Calculated properties

Task: estimate the HSE06 result for K on Al's site in Al7BN8 (space group Cm) (an ordered alloy, on the 4b site with 4 N neighbours at a mean 1.90 Å) (remark: a lower state may be missing).
Answer: emission bandwidth at 300 K for electron capture by a center of charge -1 0.65 eV

Q: What does DD-RSH-CAM give for a Cu-for-Mg substitution in tetragonal ordered Mg0.5Zn0.5Se (space group P-4m2) (an ordered alloy) (remark: this method missed its lab check on levels)?
A: The PL FWHM (300 K, hole capture, initial charge -1) is 0.28 eV.

Task: estimate the DD-RSH-CAM result for an Ag-for-Y substitution in monoclinic YAl3N4 (space group Cm) (an ordered alloy).
Answer: emission bandwidth at 300 K for electron capture by a center of charge 0 0.50 eV

Task: estimate the HSE06 result for a vanadium-for-Hf substitution in hafnon (HfSiO4) (remark: this method missed its lab check on levels).
Answer: emission bandwidth at 300 K for electron capture by a center of charge 0 0.77 eV